At the transition-state theory on optB88-vdW//r2SCAN+rVV10 level, the reaction Si-H* + MoO2Br2 → Si-Br* + MoHO2Br on Si(100)-(2×1):H with one H per dimer atom (surface cell area 1.18 nm², p = 10 Pa) (remark: r2SCAN+rVV10 missed its lab check on sticking probabilities; with estimated vibrations) shows a log10(k/s⁻¹) from the adsorbed state at 250 °C of 2.5.
At the HSE level, the Mo$_{i}$ defect in trigonal yttrium oxyfluoride (remark: this charge state isn't settled) shows a d$_{min}$(Mo–O), q = 0 of 2.26 Å.
According to rev-vdW-DF2, scission of surface-bound (CH3)2NNH2 into surface-bound N(CH3)2 and NH2 on the Hf/N termination of HfN(100) (remark: the program warned about an electronic state) has a stretched N–N distance of the dissociating bond in the transition state of 1.72 Å, a transition-state imaginary-mode wavenumber with immobile slab atoms, sign dropped of 694 cm^-1, a Bader charge on the adsorbate in the transition state (net) of -0.29 e and a zero-point vibrational energy correction to the forward reaction barrier of -0.09 eV.
At the HSE level, Cd on C's site in 4H-SiC in P63mc (on the 2b site with 4 Si neighbours at a mean 1.88 Å) (remark: a charge may not be stable; the host's gap may be too narrow) shows a transition level ε(-/2-) measured from the VBM of 3.02 eV and a transition level ε(-/2-) measured down from the CBM of 0.12 eV.
At the r2SCAN+rVV10 level, polar orthorhombic (Pca21) HfO2 with Y on 12.5% of the cation sites, Ce on 6.25% of the cation sites and compensating vacancies on 3.12% of the O sites (stress-free, one quasi-random Hf26Y4Ce2O62 cell, uniform polarization reversal with oxygen crossing the cation planes, through Pbcm) (remark: this method missed its lab check; the polar phase is strongly distorted; real films switch at far lower fields) shows a homogeneous-switching coercive field from the path's steepest slope, forward of 28.2 MV/cm and an intrinsic coercive field from the maximum slope of the switching path, backward of 25.9 MV/cm.
At the rev-vdW-DF2//r2SCAN+rVV10 level, the reaction SnCl3* → SnCl2* + Cl* (decomposition of an adsorbed fragment; the group's Cl moves to a surface Ge atom that is bonded to its site, and its Sn atom bonds to a surface Ge atom that is bonded to its site) at neighbouring atoms of two dimers in one row (Ge-SnCl3 and Ge-Cl) on otherwise unpassivated Ge(001)-(2×1) (2.56 nm² surface cell) (remark: r2SCAN+rVV10 missed its lab check on barriers; the initial surface has a lower form; the reference surface relaxed to a lower form; the saddle covers only part of the step; the saddle may be that of another motion; the surface rearranged as it relaxed) shows an E$_{a}$ of 0.06 eV.
At the r2SCAN on r2SCAN+rVV10 geometries level, one HF molecule in low-density amorphous SiO$_{2}$ (at one cell's limiting aperture, a ring window of 9 Si and 9 O atoms, centered 2.56 Å from the closest atom of the undeformed glass, nearest contact H–O 2.08 Å) (remark: not checked against measurements; the glass is a bond-switching model; a lower path may be missing) shows an activation energy for permeation, from the gas phase to the top of the easiest path through the glass of -0.10 eV and an activation energy for diffusion, from the most stable site to the top of the easiest path through the glass of 0.25 eV.
At the r2SCAN+rVV10 level, polar orthorhombic (Pca21) HfO$_{2}$ (pinned to the (111) surface mesh of the polar phase at +2% biaxial strain, own lowest-energy film orientation) shows an effective coordination of Hf atoms of 6.7, a mean bond length of hafnium atoms of 2.142 Å, an effective coordination of O atoms of 3.4 and a mean bond length of oxygen atoms of 2.141 Å.
According to r2SCAN+rVV10, Y+W co-substituted Hf$_{0.5}$Zr$_{0.5}$O$_{2}$ with the tetragonal P42/nmc structure (cation-site fractions: 12.5% Y, 6.25% W) (stress-free, Hf$_{13}$Zr$_{13}$Y$_{4}$W$_{2}$O$_{64}$ SQS supercell, one configuration) (remark: not checked against measurements; the tetragonal cell is distorted, and is tetragonal only on average) has a tr(ε$_{∞}$)/3 of 4.87.
At the r2SCAN with semicore states level, a Ga atom (bonded to 5 O at 1.85 to 2.04 Å) (the lower in coupling of 2 such) in amorphous In-Ga-Zn oxide (In:Ga:Zn = 1:2:1) (defect-free, quenched sample 2) (remark: such values missed their lab check; a learned potential made the glass) shows a NQCC C_Q for Ga-71 of -4.9 MHz.
At the rev-vdW-DF2 level, the surface reaction Al(C$_{2}$H$_{5}$)$_{2}$(acac)(ads) → Al(C$_{2}$H$_{5}$)$_{2}$(ads) + acac(ads) on Al/Ir-terminated IrAl(110) (acac: acetylacetonate) (remark: this method missed its lab check; the barrier may be far too high, as the path may not begin at the reactant's lowest pose) shows an E$_{TS}$ − E(gas-phase reactant) of -1.12 eV.
At the r2SCAN on r2SCAN+rVV10 geometries level, a surface Pt atom (bonded to 9 Pt, and to Cl of the adsorbate; level with the adsorbate-free surface's top heavy atom; one of 6 alike) beside the adsorbed product of the step MoO2Cl* → MoO2* + Cl* (earlier: MoO2Cl2 dissociates at its bond to Cl) on clean Pt(111) surface (coverage 0.94 × 10¹⁴ cm⁻²) (remark: the program warned about the relaxation's electronic state; the product may have lower forms) shows a ground-state QTAIM charge of Pt of 0.06 e and an atoms-in-molecules (AIM) charge on Pt with the core vacancy present and its charge counted of 0.10 e.
At the r2SCAN+rVV10 level, an adatom of Ru on free-standing monolayer 2H-MoSe2 shows a ground-state charge for electron chemical potential at midgap of 0.00 e.
According to HSE, the W$_{Ti}$ defect in rutile titanium dioxide in P4$_{2}$/mnm has a d$_{min}$(W–O), q = +2 of 1.89 Å, a W dopant offset from the lattice site at q = +2 of 0.01 Å, a d$_{min}$(W–O), q = +1 of 1.91 Å, a W dopant offset from the lattice site at q = +1 of 0.01 Å, a d$_{min}$(W–O), q = 0 of 1.90 Å and a W dopant offset from the lattice site at q = 0 of 0.00 Å.
According to PBEsol + Landauer transport, Cl at the Σ9 (221)[1-10] symmetric tilt grain boundary in fcc Cu (substituting for Cu, 5.21 solute atoms per nm²) (remark: the same calculation in r2SCAN missed its lab check on pure metals' clean boundaries; the solute changed the boundary's structure) has an excess specific resistance relative to the clean boundary of 0.639 fΩ m², an area-normalized resistance of 0.885 fΩ m², an electron reflection coefficient R (mean) of 50.2 % and an area-normalized Landauer conductance of 0.5678 ×10¹⁵ S/m².
At the ωB97M-V without VV10//ωB97X-D3(BJ) level, gaseous InF2Cl (name: chlorodifluoroindium) shows a total dipole moment of 1.25 D.
At the HSE06 on r2SCAN geometries level, an O atom (bonded to 3 In; to 4 In without the defect; 2.74 Å from the defect) at interstitial H (charge -1; as a hydroxyl; nearest metals In at 2.4 Å, In at 2.5 Å, In at 2.6 Å, In at 2.9 Å and In at 3.1 Å) in non-crystalline In–Ga–Zn oxide with [In]:[Ga]:[Zn] = 10:1:1 (remark: such values missed their lab check; a learned potential made the glass; it may ionize in a larger cell; metals trap two of the electrons, and in HSE06 such forms are almost never as stable as charge +1) shows a ¹⁷O C_Q of -3.21 MHz.
At the optB88-vdW//rev-vdW-DF2 level, NH adlayer on the Ni(111) surface (surface cell area 0.85 nm²) (remark: not checked against measurements; a forced packing, past saturation) shows an average formation energy per adsorbate with respect to NH$_{3}$ and H$_{2}$ gases, 16.5 adsorbates/nm² of 1.09 eV.
According to r2SCAN-D4//ωB97X-D3(BJ), the gas-phase dissociation GaMe2(NC4H8) → GaMe2 + NC4H8 (ligand: pyrrolidino) (remark: not checked against measurements) has a bond dissociation energy D_0 of 3.11 eV.
At the r²SCAN level, L12 Mg$_{3}$In in Pm$\bar{3}$m (remark: not checked against measurements) shows a Mg s contribution to the projected density of states at the Fermi level of 29 %, a Mg-p fraction of the projected DOS at the Fermi energy of 20 %, a Mg d contribution to the projected density of states at the Fermi level of 1 %, an In s contribution to the projected density of states at the Fermi level of 4 % and an In-p fraction of the projected DOS at the Fermi energy of 44 %.
According to ωB97M-V/SMD//B3LYP-D4, the second saddle point along the reaction coordinate for Ge–Si cleavage by OH⁻ in water (SiGe modeled as a GeH$_{2}$(SiH$_{3}$)-SiH$_{3}$ cluster) (3 further explicit waters, etchant at 1 mol/L, direct path with no adduct; at this point: H transfer) has an IAO partial charge of the central Ge of 0.63 e and an IAO charge q(Si) of the leaving atom of 0.03 e.
According to ωB97M-V//ωB97X-D3(BJ), the gas-phase ion-pair formation e⁻ + Ru(acac) → Ru⁺ + acac⁻ + e⁻ (acac: acetylacetonato) (remark: not checked against measurements; a ground state's spin is unsure; an atom's spin-orbit lowering may be too small) has a thermochemical threshold at 0 K of 7.63 eV.
According to RPBE//rev-vdW-DF2, the breakup of surface-bound CH$_{2}$CHC into an adsorbed CHCHC fragment and one hydrogen adatom on the scandium/silicon-terminated (010) face of ScSi (c the shortest axis, b the longest) has an activation energy from the adsorbed reactant of 0.93 eV.
At the ωB97M-V//ωB97X-D3(BJ) level, gas-phase Mo(CO)⁺ production via e⁻ + Mo(C$_{2}$H$_{4}$)(CO) → Mo(CO)⁺ + C$_{2}$H$_{4}$ + 2e⁻ (remark: not checked against measurements; a ground state's spin is unsure) shows a thermochemical threshold at 0 K of 7.64 eV.
At the RPBE//rev-vdW-DF2 level, the (10-10) surface of Pd2Si in P-62m (outer planes as cut: Pd/Si/Pd/Pd at depths of 0.0/0.4/0.7/1.9 Å) (remark: not checked against measurements) shows an electron work function of 4.45 eV. Experiment gives Pd2Si (P-62m) a work function of 5.1 eV.
At the r2SCAN-D4//ωB97X-D3(BJ) level, the gas-phase ion-pair formation e⁻ + SiF3(NEtMe) → SiF2(NEtMe)⁺ + F⁻ + e⁻ (remark: not checked against measurements) shows a thermochemical threshold at 0 K of 10.64 eV.
According to r2SCAN + T-matrix and Boltzmann transport, the Pt$_{In}$ defect in indium phosphide (defects of charge -1 at 1 × 10²⁰ cm⁻³, no scattering by free electrons or holes) (remark: this method missed its lab check on dopants that give free carriers; the defect's scattering is probably a little low; rough, as its electronic state depends on the k-points) has a mean phonon-defect scattering rate τ⁻¹ at 0.5 THz from the force-constant perturbation V$_{K}$ alone of 0.10 ns⁻¹, a mean phonon-defect scattering rate τ⁻¹ at 1 THz from the force-constant perturbation V$_{K}$ alone of 3.0 ns⁻¹, a mean phonon-defect scattering rate τ⁻¹ at 1.5 THz from the force-constant perturbation V$_{K}$ alone of 58 ns⁻¹, a mean phonon-defect scattering rate τ⁻¹ at 2 THz from the force-constant perturbation V$_{K}$ alone of 60 ns⁻¹ and a mean phonon-defect scattering rate τ⁻¹ at 3 THz from the force-constant perturbation V$_{K}$ alone of 47 ns⁻¹.
According to HSE, S on P's site in zinc-blende AlP in F-43m (charge +1) has a S–Al interatomic distance (4 closest Al neighbours) of 2.43 Å and a spring constant along the S–Al axis for each of the 4 nearest Al atoms of 2.7 eV/Å².
At the ωB97M-V with measured sublimation enthalpies and rev-vdW-DF2's formation energy of the solid level, the formation of solid NiSi$_{2}$ from Ni(PF$_{3}$)$_{4}$(g), 2 SiCl$_{4}$(g) and 4 H$_{2}$(g) with release of 4 PF$_{3}$(g) and 8 HCl(g) (remark: this method missed its lab check) shows a ΔH$_{rxn}$(298 K) of 6.08 eV.
At the HSE level, Hf$_{0.5}$Zr$_{0.5}$O$_{2}$ (polar orthorhombic, No. 29) doped with Y and Nb on 12.5% and 12.5% of the cation sites respectively (no applied stress, random alloy modelled by one Hf$_{12}$Zr$_{12}$Y$_{4}$Nb$_{4}$O$_{64}$ SQS, single-domain, axis convention: 1 the longest axis, 3 parallel to P on the fluorite-referenced branch) (remark: not checked against measurements) shows a piezoelectric stress coefficient e$_{33}$ of -1.82 C/m², a piezoelectric stress coefficient e$_{31}$ of -3.02 C/m², a piezoelectric stress coefficient e$_{32}$ of -2.11 C/m², a piezoelectric stress coefficient e$_{15}$ of -0.48 C/m² and a piezoelectric stress coefficient e$_{24}$ of 0.65 C/m².
According to HSE06-D3//r2SCAN+rVV10, EtSH adsorbed on bare GaAs(110) (coverage 0.74 per nm², intact) (remark: the same calculation in r2SCAN+rVV10 missed its lab check) has an adsorption energy, defined as E(adsorbate/surface) − E(surface) − E(free adsorbate) of -1.17 eV.
At the ωB97M(2)//PBE0-D3(BJ) level, the gas-phase reaction Se(iPr)Cl → SeCl + iPr shows a bond dissociation enthalpy, ΔH_298 of 261.2 kJ mol⁻¹.